Task: estimate the r²SCAN+U result for Ba₂CoRuO₆ (barium cobalt ruthenium oxide) (space group I4/mmm, no. 139).
Answer: Ba 5d PDOS at EF (states/eV/Ba atom) 0.062, Co 3d PDOS at EF (states/eV/Co atom) 0.29, Ru 4d PDOS at EF (states/eV/Ru atom) 1.18 and O 2p PDOS at EF (states/eV/O atom) 0.29

Q: What does r2SCAN give for Gd-211 (CuGd₂BaO₅)?
A: The B/G is 1.94, the longitudinal speed of sound is 5.25 km s⁻¹, the transverse sound velocity is 2.90 km s⁻¹, the mean acoustic wave velocity is 3.23 km s⁻¹, the Debye temperature is 398 K and the amorphous limit of the lattice thermal conductivity is 1.1 W/m-K.

Q: What does r2SCAN give for SrSiB₂O₆ (space group R-3, no. 148)?
A: The bulk modulus B0 is 143 GPa.

As measured, CdKF3 (Pnma) has a refractive index of 1.46 (at 589 nm).
Task: estimate the r²SCAN shifted to the HSE06 gap result for cubic CdKF₃ (space group Pm-3m, no. 221).
Answer: static refractive index n(0) 1.46, electronic dielectric constant 2.14, real part of the complex refractive index at 589 nm 1.47, Abbe coefficient 73, direct-transition absorption onset at α = 1 × 10⁴ cm⁻¹ 7.07 eV and calculated absorption onset energy minus bandgap 1.96 eV

Task: estimate the r2SCAN result for Sc₅SeS₄ (space group R-3m, no. 166).
Answer: EFG Vzz (Se) 3.43 ×10²¹ V/m² and Se quadrupolar asymmetry parameter ηQ 0.00

Q: What does r2SCAN give for TiMo2Al (space group F-43m)?
A: The smallest molybdenum–molybdenum separation d_min is 2.72 angstrom, the shortest Ti–Al bond length is 2.72 angstrom and the shortest Ti–Mo bond length is 2.72 angstrom.

Task: estimate the r2SCAN result for C14 Laves phase Re₂Sm.
Answer: shear modulus μ 31.7 GPa, Young's modulus 90.4 GPa, ν 0.43, calculated density 15.2 g/cc, bulk modulus 203 GPa and universal anisotropy index (5G_V/GR + KV/KR − 6) 1.2

Q: What does HSE06 give for Cd6TiO8 (space group Fm-3m)?
A: The calculated Eg^dir is 1.67 eV and the calculated electronic band gap Eg with SOC included is 1.66 eV.

Q: What does r2SCAN give for VNiGa2 (space group P4/mmm)?
A: The CIE L* is 76, the CIELAB a* (+ red, − green) is -1, the CIE 1976 b* coordinate is 1 and the CIELAB chroma is 1.

Task: estimate the r²SCAN+rVV10 result for La₂PtSe (lanthanum platinum selenide) (space group P6₃/mmc, no. 194).
Answer: ε2 at 3 eV excluding the intraband (Drude) term 5.0 and ε2 at 5 eV excluding the intraband (Drude) term 8.9

Task: estimate the r²SCAN+rVV10 result for La2YCoBi (space group P4/mmm).
Answer: ε2 at 3 eV excluding the intraband (Drude) term 17 and ε2 at 5 eV excluding the intraband (Drude) term 8.4

Task: estimate the r2SCAN result for intermetallic IrGa (space group P2₁3, no. 198).
Answer: CIE L* 75, CIELAB a* (+ red, − green) -1, CIE 1976 b* coordinate 6 and CIELAB chroma 6

Task: estimate the r²SCAN+U result for Mn₄OF₆ (space group P6₃mc, no. 186).
Answer: V/N 11.6 Å^3/atom

Q: What does r²SCAN+rVV10 give for NaSCN·2H₂O (space group C2/c, no. 15)?
A: The C44 is 6.9 GPa, the C55 is 7.0 GPa, the C66 is 4.0 GPa, the C15 is 6.1 GPa, the C25 is -2.3 GPa and the C35 is -3.9 GPa.

Q: What does r2SCAN give for Bi₃ScCr₂O₁₂ (bismuth scandium chromium oxide) (space group C2/c, no. 15)?
A: The r2SCAN band gap without spin-orbit coupling is 2.07 eV.

Q: What does r²SCAN shifted to the HSE06 gap give for KAcCu₂H₆ (potassium actinium copper hydride) (space group C2/c, no. 15)?
A: The calculated absorption onset energy minus bandgap is 0.65 eV, the direct-transition absorption onset at α = 10 × 10⁴ cm⁻¹ is 3.32 eV, the direct contribution to the absorption coefficient at 589 nm is 0.00 per μm and the ideal solar conversion efficiency of a 0.5 micron thick PV cell without phonon-assisted absorption is 5.9 %.

Task: estimate the r²SCAN+rVV10 result for C11H11ClN2O4 (space group P21).
Answer: EFG Vzz (Cl) 34.7 ×10²¹ V/m², Cl quadrupolar asymmetry parameter ηQ 0.13, magnitude of CQ(Cl) 68.6 MHz and highest NQR transition frequency for Cl 34.4 MHz

Q: What does r2SCAN give for intermetallic Ta₂MnRh (space group P4/mmm, no. 123)?
A: The number of electrons in occupied 5d states per Ta atom is 4.0, the Ta 5d-band center vs. EF (occupied states) is -2.47 eV, the number of electrons in occupied 3d states per Mn atom is 5.6, the Mn 3d-band center vs. EF (occupied states) is -2.68 eV, the number of electrons in occupied 4d states per Rh atom is 8.2 and the Rh 4d-band center vs. EF (occupied states) is -3.24 eV.

Q: What does r²SCAN+U give for NiGaCrO₄ (nickel gallium chromium oxide) (space group P4₁22, no. 91)?
A: The EFG Vzz (Ni) is -0.35 ×10²¹ V/m², the Ni quadrupolar asymmetry parameter ηQ is 0.16, the magnitude of CQ(Ni) is 1.39 MHz, the highest NQR transition frequency for Ni is 0.696 MHz, the EFG Vzz (Ga) is -2.01 ×10²¹ V/m² and the Ga quadrupolar asymmetry parameter ηQ is 0.92.

Q: What does HSE06 give for K3UI2Cl6 (space group C2/m)?
A: The magnitude of the largest U magnetic moment within atomic spheres is 1.08 Bohr magnetons.

Task: estimate the r2SCAN result for intermetallic YScZn (space group P6₃/mmc, no. 194).
Answer: V/N 22.9 Å^3/atom

Q: What does r²SCAN+rVV10 give for ZrAgRbSe₂S (space group P2₁/m, no. 11)?
A: The calculated Eg^dir is 0.78 eV.

Q: What does r²SCAN+rVV10 shifted to the HSE06 gap give for C₁₈H₁₄FNO₄ (space group P2₁, no. 4)?
A: The direct-transition absorption onset at α = 1 × 10⁴ cm⁻¹ is 4.17 eV, the calculated absorption onset energy minus bandgap is 0.11 eV, the direct-transition absorption onset at α = 10 × 10⁴ cm⁻¹ is 4.81 eV, the direct contribution to the absorption coefficient at 589 nm is 0.00 per μm and the ideal solar conversion efficiency of a 0.5 micron thick PV cell without phonon-assisted absorption is 0.0 %.

Task: estimate the r²SCAN+rVV10 result for C14H12F2N4S2 (space group P-1).
Answer: number of electrons in occupied 2p states per C atom 2.7, C 2p-band center vs. VBM (occupied states) -5.60 eV, number of electrons in occupied 1s states per H atom 0.7, H 1s-band center vs. VBM (occupied states) -5.81 eV, number of electrons in occupied 2p states per N atom 3.6 and N 2p-band center vs. VBM (occupied states) -4.43 eV